First-principles data

crystal & symmetry & case & method & result \\
\hline
Ga$_{2}$BiSb & I-42d, #122 & - & r2SCAN+rVV10 & elongation of the Wulff polyhedron 1.01; degree of flatness of the equilibrium particle shape 1; mean surface energy of the equilibrium morphology 0.62 J/m2; ΔE$_{f}$ (5 nm particle) 0.047 eV atom⁻¹; sphericity (Wulff construction) 0.96; {001} Wulff area fraction 0.0 % \\
Sc$_{3}$Al$_{5}$O$_{12}$ & Ia-3d, #230 & - & DFT (r2SCAN) & self-trapped hole (STH) level above E$_{v}$ 2.48 eV; self-trapping energy E$_{ST}$ of a hole 0.816 eV \\
V3Co20B6 & Fm-3m & (111) surface & DFT (r2SCAN) & adsorption energy E$_{ads}$ of O at the r2SCAN level -1.499 eV \\
Cu$_{6}$Al$_{5}$ & Cmmm, #65 & - & r2SCAN, from the Fermi surface & direction-averaged plasma frequency 6.25 eV \\